- gaseous PtCl2(PMe3), name: dichloro(trimethylphosphine)platinum: binary-encounter-Bethe (BEB) theory on G0W0 levels//ωB97X-D3(BJ) (remark: not checked against measurements) electron-impact ionization rate coefficient (Maxwellian electrons, kT = 2 eV) 1e-15 m³/s, electron-impact ionization rate coefficient (Maxwellian electrons, kT = 3 eV) 7.4e-15 m³/s, electron-impact ionization rate coefficient (Maxwellian electrons, kT = 5 eV) 4.4e-14 m³/s, electron-impact ionization rate coefficient (Maxwellian electrons, kT = 10 eV) 2.1e-13 m³/s
- Si(100)-(2×1), with one H on each dimer atom, etch step I(g) → I (on its neighbour Si and a further Si), with the surface's Si-Si parted (the first reaction of I• near the Si-Si back bond of (*Si)2(*SiH)SiI), 1.18 nm² cell: rev-vdW-DF2//r²SCAN+rVV10 (remark: not checked against measurements; the gas has taken charge in one state, which semilocal DFT tends to put too low; without the halogen atom's spin-orbit coupling) adsorption energy before reaction (negative if bound) -0.75 eV
- a-La₂O₃/a-HfO₂ interface with a nearby oxygen vacancy, 3.5 Å into the amorphous La2O3 from interface 1, at a site bonded to 4 La, Fermi level at the VBM of amorphous La2O3, against O2 molecules: HSE06 (remark: one site in one model; the defect moves or rebonds away from this site; not converged with the cell's size; a lower structure may be missing; not checked against measurements) formation energy (charge +2) -2.41 eV
- wurtzite AlN in P63mc, Hf on Al's site next to Ti on Al's site, in its lowest form at each charge: DD-r²SCAN (remark: the spin is unsure; not checked against measurements) transition level above valence band (0/-1) 5.55 eV, pressure coefficient of the transition level's height above the valence band (0/-1) 14 meV/GPa, pressure coefficient of the transition level's depth below the conduction band (0/-1) 29 meV/GPa
- single Ag adatom on 1.5% biaxially tensile-strained W(110): transition-state theory on r²SCAN+rVV10 (remark: not checked against measurements; the prefactor is assumed, and may be tenfold off) rate per path of hopping in the easiest direction (25 °C) 1.1e+09 s⁻¹, rate per path of hopping in the easiest direction (100 °C) 8.1e+09 s⁻¹, rate per path of hopping in the easiest direction (250 °C) 8.1e+10 s⁻¹, rate per path of hopping in the easiest direction (400 °C) 3.1e+11 s⁻¹
- aminated m-HfO₂(001) carrying 3.8 μ2-NH₂ and 3.8 μ2-OH per nm², band of the symmetric C-H stretch of CH3 bonded to Si (3 modes per cell) at the reacting site after the step N-H* + SiMe3(NMe2) → N-SiMe3* + HNMe2, 1.1 nm² cell: rev-vdW-DF2 (remark: the product may have lower forms) mean length of the stretching bonds 1.104 Å
- gaseous CoCl2(OMe2), name: dichloro(dimethyl ether)cobalt: binary-encounter-Bethe (BEB) theory on G0W0 levels//ωB97X-D3(BJ) (remark: not checked against measurements) peak total electron-impact ionization cross section 17.2 Å², electron energy at the peak of the ionization cross section 84 eV
- amorphous mixed oxide of indium, gallium and zinc in the atomic proportions 5:1:3, In atom (neighbours O at 2.12, 2.18, 2.19, 2.22, 2.29 and 2.54 Å; nearest metal Zn at 3.01 Å; 6.35 Å from the defect) at an O vacancy holding one H (charge 0; as H on metal; the missing O was bonded to 1 Ga and 2 Zn; nearest metals Zn at 1.6 Å, Zn at 2.0 Å, Ga at 2.3 Å, In at 3.1 Å and Ga at 3.4 Å): LAK on r²SCAN geometries (remark: not checked against measurements; a learned potential made the glass; it may ionize in a larger cell; the isotropic part lacks core polarization; this form is never the stable one in HSE06) isotropic ¹¹⁵In hyperfine coupling 84.0 MHz, principal ¹¹⁵In hyperfine value (smallest in size) 81.0 MHz, principal ¹¹⁵In hyperfine value (middle in size) 82.0 MHz, principal ¹¹⁵In hyperfine value (largest in size) 88.0 MHz
- amorphous In-Ga-O with In:Ga = 3:1, O atom (bonded to 3 In and 1 Ga; 3.09 Å from the defect) at interstitial H (charge +1; as a hydroxyl; nearest metals Ga at 2.4 Å, In at 2.6 Å, In at 2.7 Å, In at 2.9 Å and In at 3.1 Å): r2SCAN (remark: not checked against measurements; a learned potential made the glass; without the cell's charged background, about 0.2 eV higher per unit of positive charge; with the core hole its sign may differ) initial-state O 1s binding-energy shift (relative to its element's mean in the defect-free film) 0.38 eV, initial-state O 1s binding-energy shift (relative to the same atom without the defect) 0.02 eV
- amorphous SnO2, one triplet O2 molecule: r²SCAN+rVV10 (remark: not checked against measurements; a learned potential made the glass; the search can miss sites where the gas takes an electron or reacts; in some cells the gas is partly an ion, which semilocal DFT favours, or some of the gas's spin passes to the glass, or a lower path may be missing, or what the saddle joins is unconfirmed, or the barrier is only a lower bound for its path, or the top is approximate, as no saddle converged, or one of the path's saddles is unconfirmed, so the barrier may be too low) barrier to permeation (highest point of the easiest path through the glass, relative to the free gas, median over 5 cells) 3.67 eV, barrier to permeation with zero-point energy (highest point of the easiest path through the glass, relative to the free gas, median over 5 cells) 3.73 eV, barrier to diffusion (highest point of the easiest path through the glass, relative to the lowest site, median over 5 cells) 2.68 eV, barrier to diffusion with zero-point energy (highest point of the easiest path through the glass, relative to the lowest site, median over 5 cells) 2.68 eV
- amorphous In-Ga-O with In:Ga = 2:1, O atom (bonded to 3 In and 1 Ga; 2.70 Å from the defect) at an O vacancy holding one H (charge +1; as H on metal; the missing O was bonded to 1 In and 2 Ga; nearest metals Ga at 1.8 Å, Ga at 2.0 Å, In at 2.6 Å, In at 3.3 Å and In at 3.3 Å): LAK on r²SCAN geometries (remark: such values missed their lab check; a learned potential made the glass) quadrupole coupling C_Q of ¹⁷O -1.62 MHz
- transition structure for formation of Mo(CH₃)₂F₄ and Al(CH₃)₂F via gas-phase ligand exchange of Mo(CH₃)F₅ with Al(CH₃)₃, singlet path: ωB97X-V Al-F distance (forming bond) 1.94 Å, Al-F Mayer bond order (forming bond) 0.34
- Ge(111), with one H on each top Ge atom, etch step (*Ge)GeF3 + HF(g) + HF(g) → *GeH + GeF4(g) + HF(g) (HF breaking the last Ge-Ge back bond, with a second HF as the proton's relay; once the site has reacted with 2 HF), 1.25 nm² cell: rev-vdW-DF2//r²SCAN+rVV10 (remark: r2SCAN+rVV10 missed its lab check on barriers; a better way to the gas may need less; other bonds change too; the product probably lies well above its usual form) overall barrier (largest rise from any state to a later one, desorption included) 2.05 eV
- layered hexagonal (held flat) AlN with Ca on 8.33% of the cation sites and Zr on 8.33% of the cation sites, clamped to the wurtzite phase's (0001) plane at +3% biaxial strain, one quasi-random Al40Ca4Zr4N48 cell: HSE06 on r²SCAN+rVV10 geometries (remark: not checked against measurements) energy relative to the wurtzite film 179.2 meV per formula unit
- reaction Ru(dmpd)2* → Ru(CH₃C(CH)CHC(CH₂)CH₃)(dmpd)* + H* on Ru(101̄5) precovered with 5.9 CO per nm², 1.69 nm² cell, dmpd: 2,4-dimethylpentadienyl: RPBE//rev-vdW-DF2 (remark: the reactant is unbound in this method, so this means little) activation barrier from the adsorbed reactant 0.04 eV
- MgO, Ga(Mg)-Na(Mg) complex, charge -1, spin 1/2, about C2v symmetry, nucleus: Na with 6 O at 2.21 to 2.23 Å, part of the defect, 2.89 Å from the atom with the most spin: DD-PBE0 on HSE06 geometries (remark: this charge is never the stable one; the isotropic part lacks core polarization) isotropic ²³Na hyperfine coupling a 2.05 MHz, axial ²³Na hyperfine coupling b (A∥ = a + 2b) 0.41 MHz